Computed values

Boltzmann equation in PET-MAD, on a structure that the potential relaxed and DFT didn't run on HfHgO₃ [R3̄c], temperature: 300 finished: average κ_L at 300 K (MLIP, BTE) = 6.46 W/(m·K), maximum directional lattice thermal conductivity κ_lat at T = 300 K (BTE with MLIP force constants) = 6.49 W/(m·K), phonon thermal conductivity κ_ph in the direction where it is lowest, from the Boltzmann equation with an ML potential at 300 K = 6.45 W/(m·K), highest-to-lowest directional ratio of lattice thermal conductivity κ_l at 300 K obtained by solving the BTE with a machine learning potential (MLP) = 1.01, average isotopically pure lattice thermal conductivity at 300 K (BTE, machine-learning potential) = 6.48 W/(m·K), mean relative phonon linewidth at 300 K (BTE, machine-learning potential) = 2.5 %
Boltzmann equation in PET-MAD, on a structure that the potential relaxed and DFT didn't run on ScNaGeO₄ [Pnma], temperature: 300 finished: average κ_L at 300 K (MLIP, BTE) = 4.08 W/(m·K), maximum directional lattice thermal conductivity κ_lat at T = 300 K (BTE with MLIP force constants) = 5.73 W/(m·K), phonon thermal conductivity κ_ph in the direction where it is lowest, from the Boltzmann equation with an ML potential at 300 K = 1.32 W/(m·K), highest-to-lowest directional ratio of lattice thermal conductivity κ_l at 300 K obtained by solving the BTE with a machine learning potential (MLP) = 4.33, average isotopically pure lattice thermal conductivity at 300 K (BTE, machine-learning potential) = 4.11 W/(m·K), mean relative phonon linewidth at 300 K (BTE, machine-learning potential) = 1.9 %
Boltzmann equation in PET-OMat, on a structure that the potential relaxed and DFT didn't run on NiOsSb4 [P2/m], temperature: 300 finished: average κ_L at 300 K (MLIP, BTE) = 5.82 W/(m·K), maximum directional lattice thermal conductivity κ_lat at T = 300 K (BTE with MLIP force constants) = 7.22 W/(m·K), phonon thermal conductivity κ_ph in the direction where it is lowest, from the Boltzmann equation with an ML potential at 300 K = 3.62 W/(m·K), highest-to-lowest directional ratio of lattice thermal conductivity κ_l at 300 K obtained by solving the BTE with a machine learning potential (MLP) = 2.00, average isotopically pure lattice thermal conductivity at 300 K (BTE, machine-learning potential) = 5.87 W/(m·K), mean relative phonon linewidth at 300 K (BTE, machine-learning potential) = 1.4 %
Boltzmann equation in PET-MAD (on a structure that the potential relaxed and DFT didn't) run on Na₂GeO₃ [Cmc2₁], temperature: 300 finished: average κ_L at 300 K (MLIP, BTE) = 4.50 W/(m·K), maximum directional lattice thermal conductivity κ_lat at T = 300 K (BTE with MLIP force constants) = 5.60 W/(m·K), phonon thermal conductivity κ_ph in the direction where it is lowest, from the Boltzmann equation with an ML potential at 300 K = 3.30 W/(m·K), highest-to-lowest directional ratio of lattice thermal conductivity κ_l at 300 K obtained by solving the BTE with a machine learning potential (MLP) = 1.68, average isotopically pure lattice thermal conductivity at 300 K (BTE, machine-learning potential) = 4.50 W/(m·K), mean relative phonon linewidth at 300 K (BTE, machine-learning potential) = 2.9 %
Boltzmann equation in PET-MAD, on a structure that the potential relaxed and DFT didn't run on NaRbCsPO₄ [P2₁/m], temperature: 300 finished: average κ_L at 300 K (MLIP, BTE) = 0.75 W/(m·K), maximum directional lattice thermal conductivity κ_lat at T = 300 K (BTE with MLIP force constants) = 0.84 W/(m·K), phonon thermal conductivity κ_ph in the direction where it is lowest, from the Boltzmann equation with an ML potential at 300 K = 0.63 W/(m·K), highest-to-lowest directional ratio of lattice thermal conductivity κ_l at 300 K obtained by solving the BTE with a machine learning potential (MLP) = 1.33, average isotopically pure lattice thermal conductivity at 300 K (BTE, machine-learning potential) = 0.75 W/(m·K), mean relative phonon linewidth at 300 K (BTE, machine-learning potential) = 7.3 %
Boltzmann equation in PET-MAD, on a structure that the potential relaxed and DFT didn't run on LiBaP [P63/mmc], temperature: 300 finished: average κ_L at 300 K (MLIP, BTE) = 3.57 W/(m·K), maximum directional lattice thermal conductivity κ_lat at T = 300 K (BTE with MLIP force constants) = 3.61 W/(m·K), phonon thermal conductivity κ_ph in the direction where it is lowest, from the Boltzmann equation with an ML potential at 300 K = 3.55 W/(m·K), highest-to-lowest directional ratio of lattice thermal conductivity κ_l at 300 K obtained by solving the BTE with a machine learning potential (MLP) = 1.02, average isotopically pure lattice thermal conductivity at 300 K (BTE, machine-learning potential) = 3.60 W/(m·K), mean relative phonon linewidth at 300 K (BTE, machine-learning potential) = 2.6 %
Boltzmann equation in PET-MAD, on a structure that the potential relaxed and DFT didn't run on SrZnPt2O6 [C2/m], temperature: 300 finished: average κ_L at 300 K (MLIP, BTE) = 8.01 W/(m·K), maximum directional lattice thermal conductivity κ_lat at T = 300 K (BTE with MLIP force constants) = 10.18 W/(m·K), phonon thermal conductivity κ_ph in the direction where it is lowest, from the Boltzmann equation with an ML potential at 300 K = 3.80 W/(m·K), highest-to-lowest directional ratio of lattice thermal conductivity κ_l at 300 K obtained by solving the BTE with a machine learning potential (MLP) = 2.68, average isotopically pure lattice thermal conductivity at 300 K (BTE, machine-learning potential) = 8.11 W/(m·K), mean relative phonon linewidth at 300 K (BTE, machine-learning potential) = 1.6 %
Boltzmann equation in PET-MAD (on a structure that the potential relaxed and DFT didn't) run on ZrHfBr₂Cl₂ [P6̄m2], temperature: 300 finished: average κ_L at 300 K (MLIP, BTE) = 17.70 W/(m·K), maximum directional lattice thermal conductivity κ_lat at T = 300 K (BTE with MLIP force constants) = 26.30 W/(m·K), phonon thermal conductivity κ_ph in the direction where it is lowest, from the Boltzmann equation with an ML potential at 300 K = 0.50 W/(m·K), highest-to-lowest directional ratio of lattice thermal conductivity κ_l at 300 K obtained by solving the BTE with a machine learning potential (MLP) = 53.68, average isotopically pure lattice thermal conductivity at 300 K (BTE, machine-learning potential) = 18.80 W/(m·K), mean relative phonon linewidth at 300 K (BTE, machine-learning potential) = 0.6 %
Boltzmann equation in PET-MAD, on a structure that the potential relaxed and DFT didn't run on RbTlTe2 [I4/mcm], temperature: 300 finished: average κ_L at 300 K (MLIP, BTE) = 0.97 W/(m·K), maximum directional lattice thermal conductivity κ_lat at T = 300 K (BTE with MLIP force constants) = 1.58 W/(m·K), phonon thermal conductivity κ_ph in the direction where it is lowest, from the Boltzmann equation with an ML potential at 300 K = 0.66 W/(m·K), highest-to-lowest directional ratio of lattice thermal conductivity κ_l at 300 K obtained by solving the BTE with a machine learning potential (MLP) = 2.40, average isotopically pure lattice thermal conductivity at 300 K (BTE, machine-learning potential) = 0.97 W/(m·K), mean relative phonon linewidth at 300 K (BTE, machine-learning potential) = 3.6 %
Boltzmann equation in PET-OMAD, on a structure that the potential relaxed and DFT didn't run on Na2SiAs2 [Ibam], temperature: 300 finished: average κ_L at 300 K (MLIP, BTE) = 1.07 W/(m·K), maximum directional lattice thermal conductivity κ_lat at T = 300 K (BTE with MLIP force constants) = 1.40 W/(m·K), phonon thermal conductivity κ_ph in the direction where it is lowest, from the Boltzmann equation with an ML potential at 300 K = 0.85 W/(m·K), highest-to-lowest directional ratio of lattice thermal conductivity κ_l at 300 K obtained by solving the BTE with a machine learning potential (MLP) = 1.66, average isotopically pure lattice thermal conductivity at 300 K (BTE, machine-learning potential) = 1.08 W/(m·K), mean relative phonon linewidth at 300 K (BTE, machine-learning potential) = 6.4 %
Boltzmann equation in PET-MAD, on a structure that the potential relaxed and DFT didn't run on NbCsTeO₆ [Ima2], temperature: 300 finished: average κ_L at 300 K (MLIP, BTE) = 3.60 W/(m·K), maximum directional lattice thermal conductivity κ_lat at T = 300 K (BTE with MLIP force constants) = 3.88 W/(m·K), phonon thermal conductivity κ_ph in the direction where it is lowest, from the Boltzmann equation with an ML potential at 300 K = 3.18 W/(m·K), highest-to-lowest directional ratio of lattice thermal conductivity κ_l at 300 K obtained by solving the BTE with a machine learning potential (MLP) = 1.22, average isotopically pure lattice thermal conductivity at 300 K (BTE, machine-learning potential) = 3.61 W/(m·K), mean relative phonon linewidth at 300 K (BTE, machine-learning potential) = 1.9 %
Boltzmann equation in PET-MAD, on a structure that the potential relaxed and DFT didn't run on LaLiOI₂ [P4/nmm], temperature: 300 finished: average κ_L at 300 K (MLIP, BTE) = 2.10 W/(m·K), maximum directional lattice thermal conductivity κ_lat at T = 300 K (BTE with MLIP force constants) = 3.11 W/(m·K), average isotopically pure lattice thermal conductivity at 300 K (BTE, machine-learning potential) = 2.11 W/(m·K), mean relative phonon linewidth at 300 K (BTE, machine-learning potential) = 3.3 %, fractional contribution of the wave-like channel to κ_ph at T = 300 K from the BTE using a machine-learning potential (MLP) = 4 %, proportion of heat-carrying phonon scattering due to 4-phonon interactions at 300 K (Peierls-Boltzmann equation, machine-learning force field) = 9 %
Boltzmann equation in PET-OMAD (on a structure that the potential relaxed and DFT didn't) run on tolovkite (IrSbS) [P2₁3], temperature: 300 finished: average κ_L at 300 K (MLIP, BTE) = 25.90 W/(m·K), maximum directional lattice thermal conductivity κ_lat at T = 300 K (BTE with MLIP force constants) = 25.90 W/(m·K), phonon thermal conductivity κ_ph in the direction where it is lowest, from the Boltzmann equation with an ML potential at 300 K = 25.9 W/(m·K), highest-to-lowest directional ratio of lattice thermal conductivity κ_l at 300 K obtained by solving the BTE with a machine learning potential (MLP) = 1.00, average isotopically pure lattice thermal conductivity at 300 K (BTE, machine-learning potential) = 26.40 W/(m·K), mean relative phonon linewidth at 300 K (BTE, machine-learning potential) = 0.2 %
Boltzmann equation in PET-MAD, on a structure that the potential relaxed and DFT didn't run on Cd₄CsAs₃ [P4/mmm], temperature: 300 finished: average κ_L at 300 K (MLIP, BTE) = 0.91 W/(m·K), maximum directional lattice thermal conductivity κ_lat at T = 300 K (BTE with MLIP force constants) = 1.09 W/(m·K), phonon thermal conductivity κ_ph in the direction where it is lowest, from the Boltzmann equation with an ML potential at 300 K = 0.56 W/(m·K), highest-to-lowest directional ratio of lattice thermal conductivity κ_l at 300 K obtained by solving the BTE with a machine learning potential (MLP) = 1.95, average isotopically pure lattice thermal conductivity at 300 K (BTE, machine-learning potential) = 0.91 W/(m·K), mean relative phonon linewidth at 300 K (BTE, machine-learning potential) = 5.9 %
Boltzmann equation in PET-MAD, on a structure that the potential relaxed and DFT didn't run on Ba2TiSnO6 [Fm-3m], temperature: 300 finished: average κ_L at 300 K (MLIP, BTE) = 8.62 W/(m·K), maximum directional lattice thermal conductivity κ_lat at T = 300 K (BTE with MLIP force constants) = 8.62 W/(m·K), phonon thermal conductivity κ_ph in the direction where it is lowest, from the Boltzmann equation with an ML potential at 300 K = 8.62 W/(m·K), highest-to-lowest directional ratio of lattice thermal conductivity κ_l at 300 K obtained by solving the BTE with a machine learning potential (MLP) = 1.00, average isotopically pure lattice thermal conductivity at 300 K (BTE, machine-learning potential) = 8.70 W/(m·K), mean relative phonon linewidth at 300 K (BTE, machine-learning potential) = 2.0 %
Boltzmann equation in PET-OMAD, on a structure that the potential relaxed and DFT didn't run on Ru₃Zr₂Sb₂ [P4̄m2], temperature: 300 finished: average κ_L at 300 K (MLIP, BTE) = 6.79 W/(m·K), maximum directional lattice thermal conductivity κ_lat at T = 300 K (BTE with MLIP force constants) = 7.22 W/(m·K), phonon thermal conductivity κ_ph in the direction where it is lowest, from the Boltzmann equation with an ML potential at 300 K = 5.91 W/(m·K), highest-to-lowest directional ratio of lattice thermal conductivity κ_l at 300 K obtained by solving the BTE with a machine learning potential (MLP) = 1.22, average isotopically pure lattice thermal conductivity at 300 K (BTE, machine-learning potential) = 7.18 W/(m·K), mean relative phonon linewidth at 300 K (BTE, machine-learning potential) = 0.6 %
Boltzmann equation in PET-MAD, on a structure that the potential relaxed and DFT didn't run on PbSeO₄ [I4₁/a], temperature: 300 finished: average κ_L at 300 K (MLIP, BTE) = 1.40 W/(m·K), maximum directional lattice thermal conductivity κ_lat at T = 300 K (BTE with MLIP force constants) = 1.60 W/(m·K), phonon thermal conductivity κ_ph in the direction where it is lowest, from the Boltzmann equation with an ML potential at 300 K = 1.00 W/(m·K), highest-to-lowest directional ratio of lattice thermal conductivity κ_l at 300 K obtained by solving the BTE with a machine learning potential (MLP) = 1.60, average isotopically pure lattice thermal conductivity at 300 K (BTE, machine-learning potential) = 1.41 W/(m·K), mean relative phonon linewidth at 300 K (BTE, machine-learning potential) = 3.5 %
Boltzmann equation in PET-MAD, on a structure that the potential relaxed and DFT didn't run on Lu2O3 [Pbcn], temperature: 300 finished: average κ_L at 300 K (MLIP, BTE) = 9.10 W/(m·K), maximum directional lattice thermal conductivity κ_lat at T = 300 K (BTE with MLIP force constants) = 9.70 W/(m·K), phonon thermal conductivity κ_ph in the direction where it is lowest, from the Boltzmann equation with an ML potential at 300 K = 8.19 W/(m·K), highest-to-lowest directional ratio of lattice thermal conductivity κ_l at 300 K obtained by solving the BTE with a machine learning potential (MLP) = 1.18, average isotopically pure lattice thermal conductivity at 300 K (BTE, machine-learning potential) = 9.10 W/(m·K), mean relative phonon linewidth at 300 K (BTE, machine-learning potential) = 2.1 % [experiment: Lu2O3 (Ia-3): thermal conductivity 12.6 W/(m K) (single crystal, undoped)]
Boltzmann equation in PET-MAD, on a structure that the potential relaxed and DFT didn't run on RbCdSb [P213], temperature: 300 finished: average κ_L at 300 K (MLIP, BTE) = 0.50 W/(m·K), maximum directional lattice thermal conductivity κ_lat at T = 300 K (BTE with MLIP force constants) = 0.50 W/(m·K), phonon thermal conductivity κ_ph in the direction where it is lowest, from the Boltzmann equation with an ML potential at 300 K = 0.50 W/(m·K), highest-to-lowest directional ratio of lattice thermal conductivity κ_l at 300 K obtained by solving the BTE with a machine learning potential (MLP) = 1.00, average isotopically pure lattice thermal conductivity at 300 K (BTE, machine-learning potential) = 0.50 W/(m·K), mean relative phonon linewidth at 300 K (BTE, machine-learning potential) = 3.6 %
Boltzmann equation in PET-MAD, on a structure that the potential relaxed and DFT didn't run on In₂Ba₃O₆ [I4/mmm], temperature: 300 finished: average κ_L at 300 K (MLIP, BTE) = 2.65 W/(m·K), maximum directional lattice thermal conductivity κ_lat at T = 300 K (BTE with MLIP force constants) = 2.99 W/(m·K), phonon thermal conductivity κ_ph in the direction where it is lowest, from the Boltzmann equation with an ML potential at 300 K = 1.99 W/(m·K), highest-to-lowest directional ratio of lattice thermal conductivity κ_l at 300 K obtained by solving the BTE with a machine learning potential (MLP) = 1.50, average isotopically pure lattice thermal conductivity at 300 K (BTE, machine-learning potential) = 2.66 W/(m·K), mean relative phonon linewidth at 300 K (BTE, machine-learning potential) = 4.1 %
Boltzmann equation in PET-MAD, on a structure that the potential relaxed and DFT didn't run on LaSeI [Pnma], temperature: 300 finished: average κ_L at 300 K (MLIP, BTE) = 1.23 W/(m·K), maximum directional lattice thermal conductivity κ_lat at T = 300 K (BTE with MLIP force constants) = 1.37 W/(m·K), phonon thermal conductivity κ_ph in the direction where it is lowest, from the Boltzmann equation with an ML potential at 300 K = 1.09 W/(m·K), highest-to-lowest directional ratio of lattice thermal conductivity κ_l at 300 K obtained by solving the BTE with a machine learning potential (MLP) = 1.26, average isotopically pure lattice thermal conductivity at 300 K (BTE, machine-learning potential) = 1.24 W/(m·K), mean relative phonon linewidth at 300 K (BTE, machine-learning potential) = 2.1 %
Boltzmann equation in PET-MAD, on a structure that the potential relaxed and DFT didn't run on LiMgVO4 [Imma], temperature: 300 finished: average κ_L at 300 K (MLIP, BTE) = 4.24 W/(m·K), maximum directional lattice thermal conductivity κ_lat at T = 300 K (BTE with MLIP force constants) = 5.14 W/(m·K), phonon thermal conductivity κ_ph in the direction where it is lowest, from the Boltzmann equation with an ML potential at 300 K = 3.10 W/(m·K), highest-to-lowest directional ratio of lattice thermal conductivity κ_l at 300 K obtained by solving the BTE with a machine learning potential (MLP) = 1.66, average isotopically pure lattice thermal conductivity at 300 K (BTE, machine-learning potential) = 4.26 W/(m·K), mean relative phonon linewidth at 300 K (BTE, machine-learning potential) = 5.5 %
Boltzmann equation in PET-MAD (on a structure that the potential relaxed and DFT didn't) run on 1T-HfS₂, temperature: 300 finished: average κ_L at 300 K (MLIP, BTE) = 11.20 W/(m·K), maximum directional lattice thermal conductivity κ_lat at T = 300 K (BTE with MLIP force constants) = 16.40 W/(m·K), phonon thermal conductivity κ_ph in the direction where it is lowest, from the Boltzmann equation with an ML potential at 300 K = 0.80 W/(m·K), highest-to-lowest directional ratio of lattice thermal conductivity κ_l at 300 K obtained by solving the BTE with a machine learning potential (MLP) = 21.60, average isotopically pure lattice thermal conductivity at 300 K (BTE, machine-learning potential) = 11.30 W/(m·K), mean relative phonon linewidth at 300 K (BTE, machine-learning potential) = 2.4 %
Boltzmann equation in PET-MAD, on a structure that the potential relaxed and DFT didn't run on PtKSbO₄ [Pnma], temperature: 300 finished: average κ_L at 300 K (MLIP, BTE) = 4.59 W/(m·K), maximum directional lattice thermal conductivity κ_lat at T = 300 K (BTE with MLIP force constants) = 9.98 W/(m·K), phonon thermal conductivity κ_ph in the direction where it is lowest, from the Boltzmann equation with an ML potential at 300 K = 0.75 W/(m·K), highest-to-lowest directional ratio of lattice thermal conductivity κ_l at 300 K obtained by solving the BTE with a machine learning potential (MLP) = 13.32, average isotopically pure lattice thermal conductivity at 300 K (BTE, machine-learning potential) = 4.70 W/(m·K), mean relative phonon linewidth at 300 K (BTE, machine-learning potential) = 2.3 %